{"compound": "methylated amorphous SiO₂ as a model for SiOCH, with 2.8 Si–CH₃ nm⁻² and 1.4 OH nm⁻²", "system": "reaction O-H* + hexyne → O-(hexyne·H)* (hexyne = 3-hexyne), at a gas pressure of 10 Pa, in a 1.45 nm² simulation cell", "method": "transition-state theory on HSE06-D3(BJ)//r2SCAN+rVV10", "remark": "r2SCAN+rVV10 missed its lab check on sticking probabilities; one patch of a glass that a learned potential made; the slab may have a lower form", "log10(r_net / s⁻¹) per site at 150 °C, competing reactions neglected": -16.2, "log10(r_net / s⁻¹) per site at 250 °C, competing reactions neglected": -13.3, "log10(r_net / s⁻¹) per site at 350 °C, competing reactions neglected": -11.3, "log10(r_net / s⁻¹) per site at 450 °C, competing reactions neglected": -9.8}